Computed values

We ran r²SCAN+rVV10 on the reaction Ga(CH3)3(g) + NH2* → NH(Ga(CH3)2)* + CH4(g) (exchange with a surface group; the two bonds swap partners) at a surface Al atom on otherwise hydrogen-covered AlN(0001) surface (θ_H = 0.75 ML, neighbouring Al site occupied by H, cell area 1.00 nm²) (remark: the surface rearranged as it relaxed) and found that its R(Ga-N) in the transition-state geometry, new bond is 2.43 Å, its R(C-H) in the transition-state geometry, new bond is 1.41 Å, its TS bond length of the Ga–C bond that is cleaved is 2.15 Å, its TS bond length of the N–H bond that is cleaved is 1.38 Å and its ν_i(TS), lower bound is 1303 1/cm.
We ran r²SCAN+rVV10 on the reaction Ga(CH3)3(g) → Ga(CH3)2* + CH3* (dissociative adsorption; Ga(CH3)2 goes to the N rest atom and CH3 to the Ga adatom) at an adatom and the nearest rest atom (bare Ga and bare N) on clean Ga-adatom GaN(000-1)-(2×2) surface (A = 1.05 nm² per surface cell) and found that its R(Ga-N) in the transition-state geometry, new bond is 2.00 Å, its R(C-Ga) in the transition-state geometry, new bond is 2.37 Å, its TS bond length of the Ga–C bond that is cleaved is 2.11 Å and its ν_i(TS), lower bound is 190 1/cm.